Sr2ZrTaO6 (P-1), neutral O vacancy (site 1 of 3), 30-atom cell by MS-B86bl → density of states within about 0.4 eV of the Fermi level 0.270 states/eV per atom
Ti$_4$Fe$_2$Ir$_4$Pd$_2$ZnGa$_3$ (No. 42) by HISS → net magnetic moment 0.2 μB/atom
Sc$_2$Co$_2$Zn (No. 71), (100)-oriented surface, thickness t = 11.8 Å by hybrid DFT (HSE06) → theoretical band gap 0.0 eV
SrAu$_3$Sn$_3$ (No. 59) by DFT (r2SCAN) → density of states within about 0.4 eV of the Fermi level 0.307 states/eV per atom
Au$_3$Ag$_2$ (No. 83), (110)-oriented surface, thickness t = 18.0 Å by hybrid DFT (HSE06) (remark: doubtful: it includes the strain energy of another functional's geometry) → surface energy 1.0 J/m2
NiRhF6 (R-3), (10-10) surface, 5.7 Å film by PET-OMat-S (machine-learned potential) → surface energy 0.4 J/m2
V$_4$Cr$_3$ (No. 8) by DFT-PBEsol → density of states within about 0.2 eV of the Fermi level 0.989 states/eV per atom, shear modulus (Hill average) 57.15 GPa, Young's modulus (Hill average) 158.4 GPa, Poisson's ratio (Hill average) 0.386, longitudinal speed of sound in a polycrystal 6.588 km/s, transverse speed of sound in a polycrystal 2.843 km/s
In$_3$Ga$_3$As$_2$Sb$_4$ (No. 8), neutral In$_{\mathrm{Sb}}$ (next to 4 In), 36-atom cell, μ$_i$ = μ$_i$(pure element) by hybrid DFT (HSE06) (remark: doubtful: it includes the strain energy of another functional's geometry) → formation energy 1.8 eV
TaWMo$_2$N$_4$ (No. 164), neutral H$_{\mathrm{i}}$, supercell of 32 atoms by r2SCAN+D3(BJ) → density of states within about 0.4 eV of the Fermi level 0.333 states/eV per atom
CuInSn$_2$ (No. 123) by DFT-PBEsol → lowest optical phonon at the zone centre (negative if imaginary) 24.85 cm⁻¹
ordered CaAl$_{0.5}$Ga$_{1.5}$B$_2$O$_7$ (No. 146) by DFT-PBEsol → energy of mixing from CaAl2B2O7 and CaGa2B2O7 in the R-3c structure -0.627 meV/atom
Yb3Pd4 (R-3), neutral Pd vacancy (site 1 of 3), 28-atom cell, Pd-rich by hybrid DFT (HSE06) (remark: doubtful: it includes the strain energy of another functional's geometry) → formation energy 1.0 eV